First-principles data

When Zn₅Ga (Amm2, #38) is calculated with r²SCAN, the wavelength (dip in reflectance) is 700 nm and the reflectance (dip in reflectance) is 72 %.

We ran r²SCAN on Y6Zn23C (Fm-3m) and found that its absorption of a small sphere in water (400 to 700 nm) is 12 μm²/μm³ and its absorption of a small sphere in water (700 to 1350 nm) is 4.1 μm²/μm³.

When Pd₈PtSb₂ (C2/m, #12) is calculated with r²SCAN, the interband ε2 (0.5 eV) is 101, the interband ε2 (0.75 eV) is 63, the interband ε2 (1 eV) is 42, the interband ε2 (1.25 eV) is 32, the interband ε2 (1.5 eV) is 25 and the interband ε2 (2 eV) is 18.

We ran r2SCAN+U on Sr₂Cu₂FeAlO₇ (Ima2, #46) and found that its elastic constant (C11) is 194 GPa, its elastic constant (C12) is 76.3 GPa, its elastic constant (C13) is 73.2 GPa, its elastic constant (C22) is 205 GPa, its elastic constant (C23) is 82.8 GPa and its elastic constant (C33) is 233 GPa.